{"formula": "monoclinic zirconia", "sg": "P21/c", "case": "point defect Os_Zr, charge +2, spin 1, about C1 symmetry, nucleus: O with 1 Os at 1.98 Å and 2 Zr at 2.13 Å, 1.98 Å from the atom with the most spin", "xc": "PBEsol on HSE06 geometries", "isotropic ¹⁷O hyperfine constant A_iso [MHz]": -3.47, "¹⁷O dipolar hyperfine coupling T (A∥ = a_iso + 2T) [MHz]": -3.60, "¹⁷O quadrupolar coupling constant CQ [MHz]": -5.00, "atomic spin population (Voronoi partitioning) [electrons]": 0.060}
{"formula": "H⁺ dissociation from aqueous [TeO(C2H4NO2)(OH)4]⁻ to form [TeO2(C2H4NO2)(OH)3]²⁻", "case": "ligand, in any protonation state: glycinate", "xc": "ωB97M-V/SMD//B3LYP-D4 with 12 explicit outer waters", "remark": "this method missed its lab check; the method's mean absolute error on like measurements is 1.6 log units", "−log Ka at 25 °C": 8.5, "ΔG°_rxn(25 °C) [kJ mol⁻¹]": 48.4}
{"formula": "the aqueous cleavage of the Si-N bond of Si(NHSiH3)2(NH2)-NHSiH3 (a cluster model of silicon nitride) by HO2⁻ (keeping its O-O bond)", "case": "3 further explicit waters, etchant at 1 mol/L, associative path", "xc": "PBE0-D3(BJ)/SMD//B3LYP-D4", "remark": "this method missed its lab check", "complexation free energy at 25 °C (reactant complex minus separated reactants) [kJ mol⁻¹]": 2.1, "first transition-state free energy referenced to the reactants at infinite separation (silicon–oxygen bond formation, 25 °C) [kJ mol⁻¹]": 41.3, "free-energy difference at 25 °C (first intermediate, an adduct, minus separated reactants) [kJ mol⁻¹]": 27.2, "Gibbs free energy of the second transition state (H transfer) relative to the separated reactants at 25 °C [kJ mol⁻¹]": 47.3, "ΔG(IM2) relative to isolated reactants (adduct, T = 25 °C) [kJ mol⁻¹]": 47.1, "free energy of the third transition state (Si-N bond breaking) with respect to the isolated reactants at 25 °C [kJ mol⁻¹]": 53.1}
{"formula": "In-Zn-O in the amorphous phase (In:Zn at. ratio 5:1)", "case": "O atom (of those within 4 Å) whose 1s level changes most at an O vacancy (charge 0)", "xc": "LAK ΔSCF on r2SCAN geometries", "remark": "not checked against measurements; a learned potential made the glass; most sites may ionize in a larger cell; some sites aren't minima in HSE06; some sites include a lasting rearrangement of the glass", "chemical shift of the O 1s binding energy with respect to its average in the defect-free film, averaged over the 8 O atoms bound to 3 In and 1 Zn [eV]": 0.28, "ΔEB(O 1s) relative to the O average in the defect-free film (mean of the 4 sites coordinated to 4 In) [eV]": 0.19}
{"formula": "OH-terminated α-cristobalite SiO2(101) bearing 4.9 single Si–OH groups per square nanometer", "case": "adsorbed product of the step O-GeCl3* + Sb(SiMe3)3 → O-GeCl2(Sb(SiMe3)2)* + SiMe3Cl (earlier: GeCl4 binds at O-H and loses Cl as HCl), surface coverage 0.61 nm⁻²", "xc": "r2SCAN on r2SCAN+rVV10 geometries", "remark": "the product may have lower forms", "vacuum-level shift upon adsorption (vs. the adsorbate-free surface) [eV]": -0.53}
{"formula": "amorphous Ga2O3", "case": "one N2 molecule, at one cell's bottleneck, in a ring of 5 Ga and 5 O atoms, centred 1.44 Å from the nearest atom of the undisturbed glass, closest contact N to Ga 2.26 Å", "xc": "rev-vdW-DF2 on r2SCAN+rVV10 geometries", "remark": "not checked against measurements; a learned potential made the glass; bonds of the glass change; for the intact gas, which may also react with the glass; a lower path may be missing", "overall permeation barrier along the optimal minimum-energy path (MEP) through the glass, referenced to the isolated gas species [eV]": 4.18, "migration barrier from the lowest-energy site to the highest saddle point on the most favorable path through the glass [eV]": 3.00}
{"formula": "gallium nitride (GaN)", "case": "Mg_Ga–F_i, charge -1, spin 1/2, about Cs symmetry, nucleus: N with 3 Ga at 1.89 to 1.95 Å, with the most spin", "xc": "DFT-HSE06", "¹⁴N HFC principal value Aii (lowest in magnitude) [MHz]": -6.23, "intermediate-magnitude principal value of the ¹⁴N hyperfine tensor [MHz]": -6.41, "principal ¹⁴N hyperfine coupling constant of largest magnitude [MHz]": 110, "core-polarization contribution to the ¹⁴N isotropic hyperfine coupling constant [MHz]": -39.5}
{"formula": "amorphous indium gallium zinc oxide with an atomic ratio of In:Ga:Zn = 5:1:6", "case": "Zn atom (bonded to 4 O; 3.65 Å from the defect) at an O vacancy with one H 2.7 Å away (charge -1; as H on metal; the missing O was bonded to 1 In, 1 Ga and 1 Zn; the metals nearest to the vacant site are Ga at 1.6 Å, Zn at 1.7 Å, In at 2.3 Å, Zn at 3.2 Å and Zn at 3.7 Å)", "xc": "HSE06 on r2SCAN geometries", "remark": "such values missed their lab check; a learned potential made the glass; it may ionize in a larger cell; metals trap two of the electrons, and in HSE06 such forms are almost never as stable as charge +1", "C_Q(⁶⁷Zn) [MHz]": -17.0}